Simulation summary

amorphous ternary oxide containing gallium and zinc in a mole ratio of 2 to 1, O atom (neighbours Ga at 1.81 Å (which has 4 O), Zn at 1.93 Å (4 O), Zn at 1.95 Å (4 O)), no defects, quench #7, broadening = 1 eV, energy calibrated to expt. ZnO peak by LAK with a full core hole on r²SCAN geometries (remark: not checked against measurements; a learned potential made the glass) → O K-edge XANES peak height (absolute cross section, peak 1 of 2) 0.93 Mb, peak absorption cross section at the oxygen K edge (2nd peak out of 2) 0.39 Mb
amorphous ternary oxide containing indium and gallium in a mole ratio of 1 to 5, O atom (neighbours Ga at 1.88 Å (which has 5 O), Ga at 1.89 Å (5 O), Ga at 1.98 Å (4 O); 2.93 Å from the defect) at an O vacancy (charge 0; the missing O was bonded to 3 Ga; nearest metals Ga at 1.4 Å, Ga at 1.7 Å, Ga at 2.8 Å, Ga at 3.1 Å and Ga at 3.3 Å), 1 eV line broadening, absolute energy scale set by the measured peak of ZnO by r²SCAN with half a core hole (remark: not checked against measurements; a learned potential made the glass; includes a lasting rearrangement of the glass) → O K-edge XANES peak height (absolute cross section, peak 1 of 4) 0.80 Mb, peak absorption cross section at the oxygen K edge (2nd peak out of 4) 0.70 Mb, absolute height of the 3rd of 4 oxygen K-edge absorption peaks 0.97 Mb, O K-edge absorption cross section at the 4th of 4 peaks 1.24 Mb
amorphous ternary oxide containing gallium and zinc in a mole ratio of 5 to 1, O atom (neighbours Ga at 1.80 Å (which has 4 O), Ga at 1.82 Å (5 O), Zn at 2.09 Å (5 O); 3.04 Å from the defect) at an O vacancy (charge +2; the missing O was bonded to 3 Ga; nearest metals Ga at 2.6 Å, Ga at 2.7 Å, Ga at 2.8 Å, Ga at 3.0 Å and Ga at 3.4 Å), 1 eV line broadening, absolute energy scale set by the measured peak of ZnO by LAK with a full core hole on r²SCAN geometries (remark: not checked against measurements; a learned potential made the glass) → O K-edge XANES peak height (absolute cross section, peak 1 of 2) 0.98 Mb, peak absorption cross section at the oxygen K edge (2nd peak out of 2) 0.82 Mb
amorphous ternary oxide containing indium and zinc in a mole ratio of 2 to 1, O atom (neighbours In at 2.08 Å (which has 5 O), In at 2.18 Å (5 O), In at 2.24 Å (6 O), In at 2.53 Å (6 O); 1.98 Å from the defect) at an O vacancy (charge +2; the missing O was bonded to 3 In; nearest metals In at 2.0 Å, In at 2.0 Å, In at 2.2 Å, In at 3.4 Å and In at 3.4 Å), 1 eV line broadening, absolute energy scale set by the measured peak of ZnO by r²SCAN with half a core hole (remark: not checked against measurements; a learned potential made the glass) → O K-edge XANES peak height (absolute cross section, peak 1 of 4) 1.18 Mb, peak absorption cross section at the oxygen K edge (2nd peak out of 4) 0.99 Mb, absolute height of the 3rd of 4 oxygen K-edge absorption peaks 0.62 Mb, O K-edge absorption cross section at the 4th of 4 peaks 0.46 Mb
amorphous In-Ga-Zn oxide (In:Ga:Zn = 4:1:1), O atom (of a hydroxyl; neighbours Ga at 1.92 Å (which has 5 O), In at 2.08 Å (5 O); H at 0.980 Å; 0.98 Å from the defect) at interstitial H (charge +1; as a hydroxyl; nearest metals Zn at 2.3 Å, Ga at 2.5 Å, In at 2.6 Å, In at 3.4 Å and In at 3.4 Å), 1 eV broadening, energy scale calibrated to ZnO's measured peak by LAK with a full core hole on r²SCAN geometries (remark: not checked against measurements; a learned potential made the glass; includes a lasting rearrangement of the glass) → O K-edge XANES peak height (absolute cross section, peak 1 of 2) 1.23 Mb, peak absorption cross section at the oxygen K edge (2nd peak out of 2) 0.87 Mb
amorphous InGaZnO4 of low density (4.75 g/cm³), O atom (neighbours Ga at 1.88 Å (which has 4 O), Ga at 1.91 Å (4 O), In at 2.29 Å (5 O); 2.28 Å from the defect) at an O vacancy (charge +2; the missing O was bonded to 2 In and 1 Ga; nearest metals In at 1.9 Å, In at 2.5 Å, Ga at 2.7 Å, Ga at 3.4 Å and In at 3.8 Å), 1 eV broadening, energy scale calibrated to ZnO's measured peak by LAK with a full core hole on r²SCAN geometries (remark: not checked against measurements; a learned potential made the glass) → O K-edge XANES peak height (absolute cross section, peak 1 of 3) 0.93 Mb, peak absorption cross section at the oxygen K edge (2nd peak out of 3) 0.99 Mb, absolute height of the 3rd of 3 oxygen K-edge absorption peaks 0.71 Mb
a-InGaZnO (In:Ga:Zn = 2:1:1), O atom (neighbours In at 2.07 Å (which has 5 O), In at 2.23 Å (6 O), In at 2.27 Å (6 O), In at 2.39 Å (5 O); 2.26 Å from the defect) at an O vacancy (charge +2; the missing O was bonded to 3 In and 1 Ga; nearest metals In at 2.2 Å, In at 2.3 Å, Ga at 2.4 Å, In at 2.5 Å and In at 3.3 Å), 1 eV line broadening, absolute energy scale set by the measured peak of ZnO by r²SCAN with half a core hole (remark: not checked against measurements; a learned potential made the glass) → O K-edge XANES peak height (absolute cross section, peak 1 of 2) 1.36 Mb, peak absorption cross section at the oxygen K edge (2nd peak out of 2) 0.79 Mb
amorphous ternary oxide containing indium and gallium in a mole ratio of 2 to 1, O atom (neighbours Ga at 1.92 Å (which has 5 O), In at 2.12 Å (6 O), In at 2.17 Å (5 O)), no defects, quench #7, broadening = 1 eV, energy calibrated to expt. ZnO peak by r²SCAN with a full core hole (remark: not checked against measurements; a learned potential made the glass) → O K-edge XANES peak height (absolute cross section, peak 1 of 4) 0.99 Mb, peak absorption cross section at the oxygen K edge (2nd peak out of 4) 0.68 Mb, absolute height of the 3rd of 4 oxygen K-edge absorption peaks 0.84 Mb, O K-edge absorption cross section at the 4th of 4 peaks 0.40 Mb
amorphous In-Ga-Zn oxide (In:Ga:Zn = 1:4:1), O atom (neighbours Ga at 1.87 Å (which has 4 O), Ga at 2.04 Å (6 O), In at 2.08 Å (5 O)), defect-free, quenched sample 2, 1 eV broadening, energy scale calibrated to ZnO's measured peak by LAK with a full core hole on r²SCAN geometries (remark: not checked against measurements; a learned potential made the glass) → O K-edge XANES peak height (absolute cross section, peak 1 of 3) 1.15 Mb, peak absorption cross section at the oxygen K edge (2nd peak out of 3) 0.63 Mb, absolute height of the 3rd of 3 oxygen K-edge absorption peaks 0.43 Mb
amorphous ternary oxide containing indium and zinc in a mole ratio of 1 to 5, O atom (neighbours Zn at 1.92 Å (which has 4 O), Zn at 1.99 Å (5 O), Zn at 2.09 Å (5 O), Zn at 2.12 Å (5 O)), no defects, quench #1, broadening = 1 eV, energy calibrated to expt. ZnO peak by LAK with a full core hole on r²SCAN geometries (remark: not checked against measurements; a learned potential made the glass) → O K-edge XANES peak height (absolute cross section, peak 1 of 3) 1.17 Mb, peak absorption cross section at the oxygen K edge (2nd peak out of 3) 0.89 Mb, absolute height of the 3rd of 3 oxygen K-edge absorption peaks 0.38 Mb
amorphous In-Ga-Zn oxide (In:Ga:Zn = 5:1:3), O atom (neighbours In at 2.10 Å (which has 5 O), In at 2.13 Å (6 O), In at 2.17 Å (6 O), In at 2.55 Å (6 O)), defect-free, quenched sample 5, 1 eV broadening, energy scale calibrated to ZnO's measured peak by LAK with a full core hole on r²SCAN geometries (remark: not checked against measurements; a learned potential made the glass) → O K-edge XANES peak height (absolute cross section, peak 1 of 2) 0.99 Mb, peak absorption cross section at the oxygen K edge (2nd peak out of 2) 0.83 Mb
amorphous ternary oxide containing indium and gallium in a mole ratio of 1 to 1, O atom (neighbours In at 2.01 Å (which has 6 O), Ga at 2.02 Å (5 O), In at 2.26 Å (7 O), In at 2.29 Å (6 O)), no defects, quench #8, broadening = 1 eV, energy calibrated to expt. ZnO peak by r²SCAN with half a core hole (remark: not checked against measurements; a learned potential made the glass) → O K-edge XANES peak height (absolute cross section, peak 1 of 4) 1.06 Mb, peak absorption cross section at the oxygen K edge (2nd peak out of 4) 0.80 Mb, absolute height of the 3rd of 4 oxygen K-edge absorption peaks 0.79 Mb, O K-edge absorption cross section at the 4th of 4 peaks 0.94 Mb
amorphous ternary oxide containing indium and gallium in a mole ratio of 1 to 2, O atom (of a hydroxyl; neighbours Ga at 1.90 Å (which has 4 O), Ga at 1.94 Å (4 O); H at 0.979 Å; 0.98 Å from the defect) at interstitial H (charge +1; as a hydroxyl; nearest metals Ga at 2.4 Å, Ga at 2.4 Å, Ga at 3.0 Å, Ga at 3.1 Å and In at 3.4 Å), 1 eV line broadening, absolute energy scale set by the measured peak of ZnO by r²SCAN with a full core hole (remark: not checked against measurements; a learned potential made the glass) → O K-edge XANES peak height (absolute cross section, peak 1 of 2) 1.85 Mb, peak absorption cross section at the oxygen K edge (2nd peak out of 2) 0.46 Mb
amorphous In-Ga-Zn oxide (In:Ga:Zn = 2:1:3), O atom (of a hydroxyl; neighbours In at 2.12 Å (which has 5 O), Zn at 2.24 Å (5 O), In at 2.28 Å (6 O); H at 1.009 Å; 1.01 Å from the defect) at interstitial H (charge +1; as a hydroxyl; nearest metals Zn at 2.5 Å, In at 2.7 Å, In at 2.7 Å, In at 2.7 Å and Zn at 2.9 Å), 1 eV broadening, energy scale calibrated to ZnO's measured peak by r²SCAN with a full core hole (remark: not checked against measurements; a learned potential made the glass; includes a lasting rearrangement of the glass) → O K-edge XANES peak height (absolute cross section, peak 1 of 2) 0.82 Mb, peak absorption cross section at the oxygen K edge (2nd peak out of 2) 1.55 Mb
a-InGaZnO (In:Ga:Zn = 2:3:1), O atom (neighbours Ga at 1.83 Å (which has 4 O), Zn at 1.89 Å (5 O), In at 2.16 Å (5 O); 2.97 Å from the defect) at an O vacancy (charge 0; the missing O was bonded to 2 In and 1 Ga; nearest metals Ga at 1.5 Å, In at 2.4 Å, In at 2.5 Å, Zn at 2.9 Å and Ga at 2.9 Å), 1 eV line broadening, absolute energy scale set by the measured peak of ZnO by r²SCAN with a full core hole (remark: not checked against measurements; a learned potential made the glass) → O K-edge XANES peak height (absolute cross section, peak 1 of 4) 1.00 Mb, peak absorption cross section at the oxygen K edge (2nd peak out of 4) 1.04 Mb, absolute height of the 3rd of 4 oxygen K-edge absorption peaks 0.74 Mb, O K-edge absorption cross section at the 4th of 4 peaks 0.57 Mb
amorphous ternary oxide containing indium and zinc in a mole ratio of 1 to 2, O atom (neighbours Zn at 1.92 Å (which has 4 O), Zn at 1.94 Å (3 O), Zn at 2.05 Å (4 O), In at 2.14 Å (6 O); 2.52 Å from the defect) at an O vacancy (charge 0; the missing O was bonded to 2 In and 2 Zn; nearest metals Zn at 1.7 Å, In at 1.8 Å, In at 2.1 Å, Zn at 2.9 Å and Zn at 3.5 Å), 1 eV line broadening, absolute energy scale set by the measured peak of ZnO by r²SCAN with a full core hole (remark: not checked against measurements; a learned potential made the glass; it may ionize in a larger cell) → O K-edge XANES peak height (absolute cross section, peak 1 of 4) 0.93 Mb, peak absorption cross section at the oxygen K edge (2nd peak out of 4) 0.98 Mb, absolute height of the 3rd of 4 oxygen K-edge absorption peaks 0.86 Mb, O K-edge absorption cross section at the 4th of 4 peaks 0.45 Mb
amorphous Ga-Zn oxide (Ga:Zn = 1:5), O atom (neighbours Ga at 1.92 Å (which has 5 O), Zn at 1.95 Å (4 O), Zn at 2.02 Å (4 O), Zn at 2.15 Å (5 O)), defect-free, quenched sample 1, 1 eV broadening, energy scale calibrated to ZnO's measured peak by LAK with a full core hole on r²SCAN geometries (remark: not checked against measurements; a learned potential made the glass) → O K-edge XANES peak height (absolute cross section, peak 1 of 2) 1.48 Mb, peak absorption cross section at the oxygen K edge (2nd peak out of 2) 0.49 Mb
amorphous In-Ga-Zn oxide (In:Ga:Zn = 1:1:4), O atom (neighbours Zn at 1.92 Å (which has 4 O), In at 2.10 Å (4 O), In at 2.14 Å (5 O), Zn at 2.27 Å (5 O)), defect-free, quenched sample 5, 1 eV broadening, energy scale calibrated to ZnO's measured peak by r²SCAN with half a core hole (remark: not checked against measurements; a learned potential made the glass) → O K-edge XANES peak height (absolute cross section, peak 1 of 4) 0.94 Mb, peak absorption cross section at the oxygen K edge (2nd peak out of 4) 1.23 Mb, absolute height of the 3rd of 4 oxygen K-edge absorption peaks 0.57 Mb, O K-edge absorption cross section at the 4th of 4 peaks 0.59 Mb
amorphous ternary oxide containing indium and zinc in a mole ratio of 1 to 3, O atom (of a hydroxyl; neighbours Zn at 1.94 Å (which has 4 O), In at 2.07 Å (6 O); H at 1.001 Å; 1.0 Å from the defect) at interstitial H (charge +1; as a hydroxyl; nearest metals Zn at 2.4 Å, Zn at 2.5 Å, In at 2.6 Å, In at 2.9 Å and Zn at 2.9 Å), 1 eV line broadening, absolute energy scale set by the measured peak of ZnO by r²SCAN with half a core hole (remark: not checked against measurements; a learned potential made the glass; includes a lasting rearrangement of the glass) → cross-section at the top of the only O K-edge NEXAFS peak 1.34 Mb
a-InGaZnO (In:Ga:Zn = 1:2:1), O atom (neighbours Zn at 1.95 Å (which has 4 O), Ga at 1.95 Å (5 O), Ga at 2.02 Å (5 O), Zn at 2.03 Å (4 O)), no defects, quench #8, broadening = 1 eV, energy calibrated to expt. ZnO peak by r²SCAN with half a core hole (remark: not checked against measurements; a learned potential made the glass) → O K-edge XANES peak height (absolute cross section, peak 1 of 2) 1.44 Mb, peak absorption cross section at the oxygen K edge (2nd peak out of 2) 0.74 Mb
amorphous In-Ga-Zn oxide (In:Ga:Zn = 1:3:6), O atom (neighbours Ga at 1.90 Å (which has 4 O), Zn at 1.97 Å (4 O), Zn at 2.03 Å (3 O), In at 2.17 Å (5 O); 2.61 Å from the defect) at an O vacancy (charge 0; the missing O was bonded to 1 Ga and 3 Zn; nearest metals Ga at 1.6 Å, Zn at 1.7 Å, Zn at 1.8 Å, Zn at 2.7 Å and Zn at 3.0 Å), 1 eV broadening, energy scale calibrated to ZnO's measured peak by r²SCAN with a full core hole (remark: not checked against measurements; a learned potential made the glass) → O K-edge XANES peak height (absolute cross section, peak 1 of 2) 1.41 Mb, peak absorption cross section at the oxygen K edge (2nd peak out of 2) 0.71 Mb
a-InGaZnO (In:Ga:Zn = 3:2:1), O atom (neighbours Ga at 1.81 Å (which has 4 O), In at 2.11 Å (5 O), In at 2.16 Å (6 O)), no defects, quench #3, broadening = 1 eV, energy calibrated to expt. ZnO peak by LAK with a full core hole on r²SCAN geometries (remark: not checked against measurements; a learned potential made the glass) → O K-edge XANES peak height (absolute cross section, peak 1 of 3) 0.97 Mb, peak absorption cross section at the oxygen K edge (2nd peak out of 3) 0.87 Mb, absolute height of the 3rd of 3 oxygen K-edge absorption peaks 0.80 Mb
a-InGaZnO (In:Ga:Zn = 2:1:2), mean spectrum of 8 random O atoms, no defects, quench #7, broadening = 1 eV, energy calibrated to expt. ZnO peak by LAK with a full core hole on r²SCAN geometries (remark: not checked against measurements; a learned potential made the glass) → O K-edge XANES peak height (absolute cross section, peak 1 of 2) 0.90 Mb, peak absorption cross section at the oxygen K edge (2nd peak out of 2) 0.80 Mb
amorphous ternary oxide containing gallium and zinc in a mole ratio of 1 to 2, O atom (neighbours Zn at 1.95 Å (which has 3 O), Zn at 1.96 Å (4 O), Zn at 1.98 Å (5 O), Zn at 1.99 Å (4 O); 2.65 Å from the defect) at an O vacancy (charge 0; the missing O was bonded to 1 Ga and 3 Zn; nearest metals Zn at 1.4 Å, Ga at 1.7 Å, Zn at 1.9 Å, Zn at 2.4 Å and Zn at 3.4 Å), 1 eV line broadening, absolute energy scale set by the measured peak of ZnO by r²SCAN with a full core hole (remark: not checked against measurements; a learned potential made the glass) → O K-edge XANES peak height (absolute cross section, peak 1 of 3) 0.79 Mb, peak absorption cross section at the oxygen K edge (2nd peak out of 3) 1.05 Mb, absolute height of the 3rd of 3 oxygen K-edge absorption peaks 0.48 Mb
amorphous ternary oxide containing indium and zinc in a mole ratio of 5 to 1, O atom (neighbours In at 2.17 Å (which has 6 O), In at 2.18 Å (4 O), In at 2.21 Å (6 O), In at 2.25 Å (5 O); 2.41 Å from the defect) at an O vacancy (charge 0; the missing O was bonded to 4 In; nearest metals In at 1.9 Å, In at 1.9 Å, In at 2.3 Å, In at 2.4 Å and In at 3.8 Å), 1 eV line broadening, absolute energy scale set by the measured peak of ZnO by r²SCAN with half a core hole (remark: not checked against measurements; a learned potential made the glass; it may ionize in a larger cell) → O K-edge XANES peak height (absolute cross section, peak 1 of 2) 1.39 Mb, peak absorption cross section at the oxygen K edge (2nd peak out of 2) 0.88 Mb
a-InGaZnO (In:Ga:Zn = 4:2:3), O atom (of a hydroxyl; neighbours In at 2.17 Å (which has 5 O), In at 2.32 Å (6 O), In at 2.34 Å (6 O); H at 0.974 Å; 0.97 Å from the defect) at interstitial H (charge +1; as a hydroxyl; nearest metals Zn at 2.4 Å, In at 2.4 Å, In at 2.7 Å, In at 2.8 Å and In at 3.0 Å), 1 eV line broadening, absolute energy scale set by the measured peak of ZnO by r²SCAN with half a core hole (remark: not checked against measurements; a learned potential made the glass) → O K-edge XANES peak height (absolute cross section, peak 1 of 4) 0.75 Mb, peak absorption cross section at the oxygen K edge (2nd peak out of 4) 1.20 Mb, absolute height of the 3rd of 4 oxygen K-edge absorption peaks 1.03 Mb, O K-edge absorption cross section at the 4th of 4 peaks 0.48 Mb